TbNi2Si2 (terbium nickel silicide) (space group #139), (100) surface plane, 5.9 Å thick layer by DFT (PBEsol) => vacuum work function 4.1 eV
Ni2InGa2 (space group P-3m1) by DFT (r2SCAN) => cell volume per atom 15 Å^3/atom
monoclinic Ba<sub>4</sub>Sr<sub>2</sub>Ca<sub>3</sub> (space group C2/m), (010) facet, slab thickness = 9.3 Å by DFT (r2SCAN) => average nearest-neighbour interatomic distance 4.074 angstrom, geometric slab thickness excluding atomic radii 7.775 angstrom, shortest interatomic distance 4.003 angstrom
cubic Ag<sub>3</sub>Te (space group Pm-3m), (311) facet, slab thickness = 7.7 Å by r²SCAN+SOC => electron affinity 4.9 eV
tetragonal Y<sub>5</sub>PtZn<sub>4</sub> (space group P4/mmm), (110) facet, slab thickness = 5.0 Å by r²SCAN+SOC (remark: doubtful: it includes the strain energy of another functional's geometry) => surface energy per unit area 1.2 J/m2
Th5Pb3 (space group P63/mcm), Zr substituting for Th (8-fold site), 1 in 20 by DFT (r2SCAN) => electronic DOS in a window of about ±0.4 eV centered on the Fermi energy 0.786 states/eV per atom
tetragonal CoCu<sub>3</sub>Al<sub>4</sub> (space group P4/mmm), (110) facet, slab thickness = 6.2 Å by DFT (r2SCAN) => surface energy per unit area 1.4 J/m2
monoclinic SnGe<sub>7</sub>Se<sub>7</sub>Te (space group Pm), neutral Ge on the Se site (site 2 of 7), 32-atom supercell, elemental reference states by rVV10 => defect formation enthalpy ΔH<sub>f</sub> 2.0 eV
Cu4Si (space group I4/m), (110) surface, 11.9 Å film by DFT (r2SCAN) => average nearest-neighbour interatomic distance 2.422 angstrom, geometric slab thickness excluding atomic radii 10.66 angstrom, shortest interatomic distance 2.346 angstrom
tetragonal MoNi<sub>2</sub>Al (space group P4/mmm) by DFT (r2SCAN) => electronic DOS in a window of about ±0.2 eV centered on the Fermi energy 0.779 states/eV per atom, ⟨v<sub>F</sub>⟩ 3.961 10⁵ m/s
Cd3Hg2S4Se (space group F222), Sb substituting for Cd (site 2 of 2), 1 in 9 by DFT (r2SCAN) => calculated widest band gap in the vicinity of the Fermi level 0.712 eV, calculated occupied-unoccupied gap 0.000 eV
trigonal IrSn (space group P-3m1), Pb replacing Ir, site fraction 1/18 by PET-OMAD-S (machine-learned potential) => ΔE<sub>sub</sub> 1.6 eV
Al2YBiO6 (space group Cm) by WC (remark: doubtful: it includes the strain energy of another functional's geometry) => formation energy referenced to the C2/m phases of AlBiO<sub>3</sub> and AlYO<sub>3</sub> 14.02 meV/atom
CaGeO<sub>3</sub> perovskite (space group Pnma), B replacing Ge, site fraction 1/8 by hybrid DFT (HSE06) => calculated widest band gap in the vicinity of the Fermi level 2.858 eV, calculated occupied-unoccupied gap 2.858 eV, net magnetic moment of the simulation cell (spin only) 1 μ_B, largest local magnetic moment (spin contribution) 0.471 μ_B
tetragonal MnRh<sub>5</sub>Cu<sub>2</sub> (space group I4/mmm), (100) facet, slab thickness = 3.8 Å by DFT (PBEsol) => average nearest-neighbour interatomic distance 2.513 angstrom, geometric slab thickness excluding atomic radii 1.837 angstrom, shortest interatomic distance 2.482 angstrom
In3Ga3S8 (space group Imm2), neutral S vacancy (site 4 of 4), 28-atom cell, from the pure elements by PET-MAD-S 1.6 (machine-learned potential) => defect formation enthalpy ΔH<sub>f</sub> 1.5 eV